DFT results

NaCd2InSe2S2 [Fmm2, orthorhombic]
functional: DFT (r2SCAN)
crystal density: 4.380 g cm⁻³
average nearest-neighbour interatomic distance: 2.557 Å
a: 8.673 Å
b: 8.858 Å
c: 11.54 Å
average distance between S and its 4 nearest neighbours: 2.581 Å

NiNb2O6 [C2/m, monoclinic]
functional: DFT (r2SCAN)
Voigt–Reuss–Hill shear modulus: 49.84 GPa
VRH-averaged elastic modulus E: 131.6 GPa
largest local magnetic moment (spin contribution): 1.693 μB
ν_VRH: 0.320
longitudinal wave velocity of the polycrystalline aggregate: 6.015 km s⁻¹
transverse sound velocity vt of the polycrystalline aggregate: 3.094 km s⁻¹

CaLaPdZn2 [C2]
functional: AM05
V/N: 22 Å^3/atom

Pd4InGaAl4 [C2/m, monoclinic], under uniaxial strain of -2% in the [001] direction
functional: CHGNet 0.3.0 (machine-learned potential)
remark: doubtful: it relaxed to a cell whose proportions differ from the given one's by over 8%
V/N: 17 Å^3/atom

CaTl2Br4 [C2/m, monoclinic]
functional: DD-PBE0
calculated bandgap energy: 4.7 eV

TaTiSi [P-62m]
functional: r2SCAN+rVV10
density of electronic states g(E) within roughly 0.2 eV on either side of the Fermi level: 0.759 states/eV per atom

ZnZr2N [R3m, rhombohedral]
functional: vdW-DF2
E_form: -0.9 eV per atom

HgTlAs3O6 [R3, rhombohedral]
functional: vdW-DF
me*: 0.97 m_e

Pd2Ni3In3 [P-62m]
functional: DFT (PBEsol)
remark: doubtful: the cell is unstable against strain in DFT
C11: 112.5 GPa
C12: 193.3 GPa
C13: 119.9 GPa
C33: 148.2 GPa
C44: 59.68 GPa

BaSb2As2O11 [R-3m]
functional: DD-PBE0
calculated smallest direct gap: 4.470 eV

CsSnCO3F [P-6m2, hexagonal]
functional: SevenNet-0 (machine-learned potential)
softest optical mode frequency at q = 0 (negative if unstable): -266.5 cm-1

Co5Pd [P-3m1, trigonal], P = 15 GPa
functional: hybrid DFT (HSE06)
remark: doubtful: the run may have ended in a false, metastable or unconverged electronic or spin state
softest optical mode frequency at q = 0 (negative if unstable): 66.61 cm-1

BaBe2PAs [I4mm, tetragonal]
functional: DFT (PBEsol)
V/N: 18 Å^3/atom

MgGa2GeN4 [Pmm2]
functional: PET-MAD-S 1.6 (machine-learned potential)
bulk modulus B: 163 GPa

Al5As4Sb [R3m, rhombohedral]
functional: DFT (PBEsol)
remark: without LO-TO splitting
top zone-centre optical mode: 379 cm-1

Rh5Cd [P4/mmm]
functional: SOGGA
V/N: 14 Å^3/atom

Ge5Sn [P2_1, monoclinic]
functional: DFT (PBEsol)
E_form: 0.1 eV per atom

LuHAt2 [P6_3/mmc, hexagonal]
functional: PET-MAD-S 1.6+D3(BJ) (machine-learned potential)
bulk modulus B: 34 GPa

CsRbK2Cl4 [P2/m, monoclinic]
functional: BEEF-vdW
Voigt–Reuss–Hill shear modulus: 7.95 GPa
VRH-averaged elastic modulus E: 20.24 GPa
ν_VRH: 0.272
longitudinal wave velocity of the polycrystalline aggregate: 3.235 km s⁻¹
transverse sound velocity vt of the polycrystalline aggregate: 1.810 km s⁻¹

Sc2Se3 [R-3, rhombohedral]
functional: PET-OMat-S (machine-learned potential)
Voigt–Reuss–Hill shear modulus: 29.92 GPa
VRH-averaged elastic modulus E: 74.21 GPa
C11: 88.40 GPa
C12: 25.97 GPa
C13: 29.06 GPa
C33: 83.63 GPa

ScV3O6 [R3]
functional: hybrid DFT (HSE06)
V/N: 10 Å^3/atom

NaAgSe [F-43m, cubic]
functional: DFT (PBEsol)
E_form: -0.5 eV per atom

KAuO2 [C2/m, monoclinic]
functional: HSE06+BSE
binding energy Eb of the lowest-energy direct exciton: 2.041 eV

gamma-TiAl [P4/mmm]
functional: DFT (r2SCAN)
C13: 89.05 GPa
C33: 184.0 GPa
C44: 124.1 GPa
ν_VRH: 0.238
longitudinal wave velocity of the polycrystalline aggregate: 7.616 km s⁻¹
transverse sound velocity vt of the polycrystalline aggregate: 4.465 km s⁻¹
experiment: TiAl (γ, P4/mmm): Poisson's ratio = 0.238